{"compound": "Bi2In4S9", "space_group": "P-3c1", "system": "In on Bi's site, in the growth that favours it most", "method": "r2SCAN with HSE06 band edges", "remark": "further charges may be stable", "formation energy at the VBM for charge state 0 [eV]": -0.04, "formation energy at the VBM for charge state -1 [eV]": 2.05, "formation energy at the VBM for charge state -2 [eV]": 4.19}
{"compound": "Li6Ho(BO3)3", "space_group": "P21/c", "system": "Be on B's site, site 4e at 0.41 0.64 0.34", "method": "r2SCAN with HSE06 band edges", "remark": "4f levels left out", "(+1/0) charge transition level above the VBM [eV]": 0.50, "(+1/0) charge transition level below the CBM [eV]": 6.09, "(0/-1) charge transition level above the VBM [eV]": 1.27, "(0/-1) charge transition level below the CBM [eV]": 5.32}
{"compound": "hexagonal YAuGe", "space_group": "P63mc", "system": "(10-12) face, Ge-terminated, with Au and 2 Y beneath", "method": "r2SCAN", "vacuum work function [eV]": 4.06}
{"compound": "cuprite Cu2O", "system": "Mg(Cu)–Zn(Cu)", "method": "r2SCAN", "remark": "the host may rearrange around Mg_Cu–Zn_Cu(+1); the host may rearrange around Mg_Cu–Zn_Cu(0)", "(+1/0) charge transition level above the VBM [eV]": 0.14}
{"compound": "orthorhombic Y3MgC3", "space_group": "Pmma", "method": "r2SCAN+rVV10", "overall nucleus-to-nucleus thickness of the 2D sheet [Å]": 10.52, "repeat distance per layer in the bulk [Å]": 10.64, "closest atomic contact between neighboring layers [Å]": 3.53}
{"compound": "low-temperature Ru2Ge3", "system": "C(Ge), 8d (0.07, 0.22, 0.96), at the defect's most favourable chemical potentials", "method": "r2SCAN with HSE06 band edges", "defect formation enthalpy with the Fermi energy at midgap [eV]": 2.94}
{"compound": "hexagonal EuCo2Al9", "space_group": "P6/mmm", "system": "(10-10) face, terminated by half a plane of EuAl, with 2 Al beneath", "method": "r2SCAN", "μ_loc (topmost Eu atoms) [Bohr magnetons]": 6.89}
{"compound": "monoclinic Cu2ZrTe3", "space_group": "C2/m", "system": "(100) face, Cu-terminated, with Te beneath", "method": "r2SCAN+rVV10", "surface energy [J m⁻²]": 0.41}
{"compound": "monoclinic Zr3Fe", "space_group": "C2/m", "system": "(100) face, Zr-terminated, with 2 Zr beneath", "method": "r2SCAN", "change in distance of the outermost Zr atoms from the slab midplane on relaxation [Å]": -0.18}
{"compound": "monoclinic K3Cd2SbO6", "space_group": "C2/m", "system": "Si(Sb), in the growth regime where the defect forms most readily", "method": "r2SCAN with HSE06 band edges", "remark": "further charges may be stable", "defect formation enthalpy with the Fermi energy at midgap [eV]": 3.61}
{"compound": "beta-Si3N4", "system": "Ge(Si)–P(Si)", "method": "HSE06", "(+1/-1) charge transition level above the VBM [eV]": 3.96, "(+1/-1) charge transition level below the CBM [eV]": 1.81}
{"compound": "tetragonal CaZrV2O8", "space_group": "I-4m2", "system": "Li(Ca)", "method": "r2SCAN with HSE06 band edges", "number of unpaired electrons (q = +2)": 1, "number of unpaired electrons (q = +1)": 0.00, "number of unpaired electrons (q = 0)": 1, "number of unpaired electrons (q = -1)": 0.00}
{"compound": "CaP3", "space_group": "P-1", "system": "neutral Ca vacancy, Ca-rich", "method": "r2SCAN", "ΔEf [eV]": 4.11}
{"compound": "Rh2O3(II)-type Ga2O3", "system": "N(O), 8d site (0.15, 0.39, 0.4)", "method": "r2SCAN with HSE06 band edges", "remark": "further charges may be stable", "(+3/+2) charge transition level above the VBM [eV]": 1.23, "(+3/+2) charge transition level below the CBM [eV]": 3.07, "(+2/+1) charge transition level above the VBM [eV]": 1.37, "(+2/+1) charge transition level below the CBM [eV]": 2.93, "(+1/0) charge transition level above the VBM [eV]": 1.63, "(+1/0) charge transition level below the CBM [eV]": 2.67}
{"compound": "cubic GaN", "system": "Ga(i), in the growth regime where the defect forms most readily", "method": "r2SCAN with HSE06 band edges", "remark": "further charges may be stable", "defect formation enthalpy with the Fermi energy at midgap [eV]": 5.45}
{"compound": "orthorhombic TmPdGa2", "space_group": "Cmcm", "system": "(110) face, terminated by 2 Ga, with Pd beneath", "method": "r2SCAN", "mean tensile surface stress (τ11 + τ22)/2 [N/m]": 0.6}